| Crystal | Space group | Case | Theory | Remark | Result |
|---|---|---|---|---|---|
| orthorhombic MoN | Pnma | Si interstitial | RPBE on r2SCAN geometries | not checked against measurements; the perfect host can distort, which makes this less sure | Si defect formation energy (reference: elemental bulk Si) 6.13 eV |
| amorphous HfO2 | - | one He atom, at one cell's lowest site, centred 2.57 Å from the nearest atom of the undisturbed glass, closest contact He to O 2.60 Å | rev-vdW-DF2 on r2SCAN+rVV10 geometries | not checked against measurements; a learned potential made the glass | binding energy of the dissolved species in the host (free gas as zero, negative if bound) 0.11 eV |
| hydrogenated amorphous silicon, with 10% H (modelled as H12Si108) | - | one NO molecule, at one cell's lowest site, centred 2.22 Å from the nearest atom of the undisturbed glass, closest contact N to H 2.40 Å | PBE0-D3(BJ) on r2SCAN+rVV10 geometries | not checked against measurements; a learned potential made the glass; the search can miss sites where the gas takes an electron or reacts; for the intact gas, which may also react with the glass | binding energy of the dissolved species in the host (free gas as zero, negative if bound) -0.02 eV |
| amorphous SiOₓ with x = 1.5 (modelled as Si44O66) | - | one H2 molecule, at one cell's lowest site, centred 2.94 Å from the nearest atom of the undisturbed glass, closest contact H to O 2.70 Å | r2SCAN on r2SCAN+rVV10 geometries | not checked against measurements; the glass is a bond-switching model | binding energy of the dissolved species in the host (free gas as zero, negative if bound) -0.05 eV |
| Y_i in amorphous Si₄O₅N₂ | - | in charge state +2, E_F = (E_VBM + E_CBM)/2, averaged over the most favourable site per cell | r²SCAN | not checked against measurements; a learned potential made the glass | formation energy in the Y-rich limit (bulk Y reference) -0.46 eV; insertion energy relative to an isolated Y atom -4.58 eV |
| hexagonal Ti₂AlC | P6₃/mmc | Ru dopant on a Ti site | PBEsol on r2SCAN geometries | not checked against measurements | heat of solution of ruthenium (references: bulk Ru and bulk Ti) 1.10 eV |
| amorphous Ta2O5 | - | one He atom, at one cell's lowest site, centred 2.55 Å from the nearest atom of the undisturbed glass, closest contact He to O 2.59 Å | r2SCAN+rVV10 | not checked against measurements; a learned potential made the glass | binding energy of the dissolved species in the host (free gas as zero, negative if bound) 0.00 eV; ZPE correction to E_sol 0.03 eV |
| fluorosilicate glass (SiOF) with 7% F (modelled as Si36F8O68) | - | one Ne atom, at one cell's lowest site, centred 3.19 Å from the nearest atom of the undisturbed glass, closest contact Ne to O 3.19 Å | rev-vdW-DF2 on r2SCAN+rVV10 geometries | not checked against measurements; the glass is a bond-switching model | binding energy of the dissolved species in the host (free gas as zero, negative if bound) -0.11 eV |
| P_i in amorphous W₂N | - | optimized from starting points in the largest free-volume pockets, avg. over sites | RPBE on r2SCAN geometries | not checked against measurements; a learned potential made the glass; the glass settled further at some sites | formation energy in the P-rich limit (bulk P reference) -0.60 eV |
| tetragonal TiTaN₂ | I4₁/amd | Al dopant on a Ta site, chemically ordered alloy | optB86b-vdW on r2SCAN geometries | not checked against measurements | heat of solution of aluminum (references: bulk Al and bulk Ta) 0.01 eV |
| amorphous Si4O5N2 | - | one H2 molecule, at one cell's lowest site, centred 3.17 Å from the nearest atom of the undisturbed glass, closest contact H to O 2.89 Å | r2SCAN on r2SCAN+rVV10 geometries | not checked against measurements; a learned potential made the glass | binding energy of the dissolved species in the host (free gas as zero, negative if bound) -0.05 eV |
| NiSi | Pnma | Na on Si's site, rich limits set by the pure elements or spontaneous vacancies, ignoring other compounds | PBEsol on r2SCAN geometries | not checked against measurements | defect formation energy of dissolved Na, Ni-rich chemical potentials, bulk Na reference 1.29 eV; defect formation energy of dissolved Na, Si-rich chemical potentials, bulk Na reference 2.47 eV |
| an extra Al atom in hydrogenated amorphous carbon (a-C:H) with 36% H | - | charge 0, mean over cells' lowest sites | PBEsol on r2SCAN geometries | not checked against measurements; the glass is a bond-switching model; the glass settled further in some cells; charge or spin leaves the guest in some cells; an electronic state is unsure | formation energy in the Al-rich limit (bulk Al reference) 1.31 eV; insertion energy relative to an isolated Al atom -2.50 eV |
| amorphous-phase Al₃O₃N | - | one He atom, guest in the most stable position of one cell, its centre 2.24 Å from the nearest atom of the empty glass, nearest guest–host pair He–O at 2.32 Å | r2SCAN+rVV10 | not checked against measurements; a learned potential made the glass | binding energy of the dissolved species in the host (free gas as zero, negative if bound) 0.34 eV; ZPE correction to E_sol 0.06 eV |
| hydrogenated amorphous silicon nitride (SiN:H) with 20% H (modelled as Si44N62H26) | - | one N2 molecule, at one cell's lowest site, centred 2.9 Å from the nearest atom of the undisturbed glass, closest contact N to H 2.42 Å | r2SCAN+rVV10 | not checked against measurements; the glass is a bond-switching model; for the intact gas, which may also react with the glass | binding energy of the dissolved species in the host (free gas as zero, negative if bound) -0.36 eV; ZPE correction to E_sol 0.02 eV |
| single Sb impurity in carbon-doped silicon oxide (SiCOH) with 25% CH₂ bridging | - | in charge state -1, E_F = (E_VBM + E_CBM)/2, averaged over the most favourable site per cell | r2SCAN+rVV10 on r2SCAN geometries | not checked against measurements; the glass is a bond-switching model | formation energy in the Sb-rich limit (bulk Sb reference) 3.25 eV; insertion energy relative to an isolated Sb atom 0.46 eV |